Calculations on Ga2ScIn3N6 (C2) with DFT-LDA (remark: doubtful: it includes the strain energy of another functional's geometry) yield a ΔEf of -0.63 eV atom⁻¹.
With GGA-PBE, we obtain for NiCu3 (Fm-3m) a ΔEf of 0.05 eV atom⁻¹.
Calculations on a sheet of ZnSiS3 with GGA-PBE (remark: doubtful: it includes the strain energy of another functional's geometry) yield a ΔEf of -0.39 eV atom⁻¹.
With GGA-PBEsol, we obtain for PdCuIn (P3m1) a ΔEf of -0.20 eV atom⁻¹.
Calculations on ZrSi5N8 (R-3m) with r²SCAN (remark: doubtful: it includes the strain energy of another functional's geometry) yield a ΔEf of -1.01 eV atom⁻¹.
Calculations on AuCdGa4 (Pmn21) with GGA-PBEsol yield a ΔEf of -0.05 eV atom⁻¹.
Calculations on ordered Ge0.875Sn0.125 (Amm2) with SevenNet-l3i5 (machine-learned potential) yield a ΔEf of 0.01 eV atom⁻¹.
Calculations on BaSrFeH6 (F-43m) with SevenNet-0 (machine-learned potential) yield a ΔEf of -0.53 eV atom⁻¹.
Calculations on ordered ScSbSe0.5Te2.5 (Cm) with r²SCAN+rVV10 (remark: doubtful: it includes the strain energy of another functional's geometry) yield a ΔEf of -0.80 eV atom⁻¹.
Calculations on MnPdCoNi5 (Pmm2) with r²SCAN (remark: doubtful: it includes the strain energy of another functional's geometry) yield a ΔEf of -0.05 eV atom⁻¹.
Calculations on Gd2Pt6Al2P (Amm2) with PBE+U yield a ΔEf of -1.06 eV atom⁻¹.
With r²SCAN+D3(BJ), we obtain for Zr5Al2C3 (R-3m) (remark: doubtful: it includes the strain energy of another functional's geometry) a ΔEf of -0.85 eV atom⁻¹.
Calculations on BaSnO2S (P4/mmm) with GGA-PBEsol yield a ΔEf of -1.66 eV atom⁻¹.
With PET-OMat-S (machine-learned potential), we obtain for ordered PdNiGe0.5Si1.5 (Pm) a ΔEf of -0.44 eV atom⁻¹.
Calculations on CoZnMn4O8 (F-43m) with PBE+U yield a ΔEf of -1.85 eV atom⁻¹.
With DFT-LDA, we obtain for Hf2SSe3 (P-3m1) (P-3m1 order with 12% unlike pairs) (remark: doubtful: it includes the strain energy of another functional's geometry) a ΔEf of -1.43 eV atom⁻¹.
With GGA-PBEsol, we obtain for ordered PtS0.25Se1.75 (P3m1) (remark: doubtful: it includes the strain energy of another functional's geometry) a ΔEf of -0.40 eV atom⁻¹.
Calculations on GaAlNSb (Pmm2) with revPBE (remark: doubtful: it includes the strain energy of another functional's geometry) yield a ΔEf of -0.06 eV atom⁻¹.
Calculations on Ta2MoIn (Fm-3m) with PET-OMat-S (machine-learned potential) yield a ΔEf of 0.25 eV atom⁻¹.
With RPBE, we obtain for ordered MgS0.875Se0.125 (P3m1) (remark: doubtful: it includes the strain energy of another functional's geometry) a ΔEf of -1.32 eV atom⁻¹.
With PET-OMAD-S (machine-learned potential), we obtain for ordered Sc0.75In0.125Al0.125N (P-42m) a ΔEf of -1.45 eV atom⁻¹.
Calculations on ZrPbS4 (P3m1) with rev-vdW-DF2 yield a ΔEf of -0.89 eV atom⁻¹.
With PBE+D3(BJ), we obtain for pyrite-type ZnSe2 a ΔEf of -0.34 eV atom⁻¹.
Calculations on CdSn3O4 (P4mm) with revPBE (remark: doubtful: it includes the strain energy of another functional's geometry) yield a ΔEf of -0.98 eV atom⁻¹.
Calculations on La2Ag4ZnGa (R-3m) with GGA-PBEsol (remark: doubtful: it includes the strain energy of another functional's geometry) yield a ΔEf of -0.22 eV atom⁻¹.
With PBE+U, we obtain for NaSr2Fe3O6 (Fmmm) a ΔEf of -1.99 eV atom⁻¹.
With optB88-vdW, we obtain for InCu3O2 (Pmma) a ΔEf of -0.50 eV atom⁻¹.
With rSCAN, we obtain for CsRbZrBr3I3 (C2) (remark: doubtful: it includes the strain energy of another functional's geometry) a ΔEf of -1.79 eV atom⁻¹.
With GGA-PBE, we obtain for ordered Ta0.5Nb0.5Sb (Cm) a ΔEf of 0.00 eV atom⁻¹.
With GGA-PBEsol, we obtain for ordered Hf0.5Zr0.5GeO4 (I-4m2) a ΔEf of -2.63 eV atom⁻¹.
Calculations on Sc6GaN7 (Immm) with GGA-PBEsol yield a ΔEf of -1.79 eV atom⁻¹.
With GGA-PBE, we obtain for Pb2Zr2P3Cl3 (P-6m2) a ΔEf of -0.66 eV atom⁻¹.